Within rev-vdW-DF2, Ru(acac)3* → Ru(acac)2* + acac* on Zn-precovered Ru(0001) (15.7 Zn/nm²) (1.59 nm² cell, acac: acetylacetonate) (remark: DFT didn't follow the whole path) is found to have a Ru–O distance in the transition state, breaking bond of 2.08 Å, a magnitude of the TS imaginary frequency with the slab atoms held fixed of 77 1/cm, a Q_ads^TS (Bader, net) of -0.69 e and a zero-point energy correction to the forward activation energy of -0.05 eV.